Q: What does r2SCAN give for alpha-IrV (remark: in its own antiferromagnetic order)?
A: The magnetization M is 0.0 μ_B/atom.